crystal & space group & method & result \\
\hline
yttrium hafnium silicide Y$_2$HfSi & I4/mmm, No. 139 & DFT-r2SCAN & density 6.26 g/cm³; energy above competing phases 94 meV/atom; cohesive energy 5.28 eV/atom; states at Fermi level 0.80 per eV per atom \\
YCu5O4 & P2/c & r2SCAN+rVV10 & density 5.99 g/cm³; energy above competing phases 70 meV/atom; cohesive energy 4.95 eV/atom \\
Mo-Rh-Pd compound MoRh$_6$Pd & P$\bar{6}$m2, No. 187 & DFT-r2SCAN & density 12.13 g/cm³; energy above competing phases 84 meV/atom; cohesive energy 5.36 eV/atom; states at Fermi level 1.42 per eV per atom \\
V2Cr2GaAl & P3m1 & DFT-r2SCAN & density 5.92 g/cm³; energy above competing phases 38 meV/atom; cohesive energy 3.98 eV/atom; states at Fermi level 0.37 per eV per atom \\
manganese gallium oxide MnGa$_3$O$_6$ & P1, No. 1 & r2SCAN+U & density 5.57 g/cm³; energy above competing phases 15 meV/atom \\
Ag3ScZrTe5 & P21/m & r2SCAN+rVV10 & density 6.80 g/cm³; energy above competing phases 37 meV/atom; cohesive energy 3.90 eV/atom \\
Sr2AlIrS5 & Pnma & DFT-r2SCAN & density 4.66 g/cm³; energy above competing phases 34 meV/atom; cohesive energy 4.82 eV/atom \\
manganese zirconium oxide MnZrO$_3$ & R3c, No. 161 & DFT-r2SCAN & density 5.32 g/cm³; energy above competing phases 45 meV/atom; cohesive energy 6.45 eV/atom \\
GeMoSe$_5$ & R3m, No. 160 & r2SCAN+rVV10 & density 6.14 g/cm³; energy above competing phases 330 meV/atom; cohesive energy 3.49 eV/atom; states at Fermi level 0.27 per eV per atom \\
silver titanium sulfide Ag$_5$TiS$_4$ & Cm, No. 8 & r2SCAN+rVV10 & density 5.87 g/cm³; energy above competing phases 46 meV/atom; cohesive energy 3.78 eV/atom; states at Fermi level 0.06 per eV per atom \\
calcium indium phosphide Ca$_5$In$_2$P$_6$ & Pbam, No. 55 & DFT-r2SCAN & density 3.36 g/cm³; cohesive energy 3.82 eV/atom \\
magnesium rhodium antimonide Mg$_3$Rh$_2$Sb$_4$ & P3m1, No. 156 & r2SCAN+rVV10 & density 6.44 g/cm³; energy above competing phases 79 meV/atom \\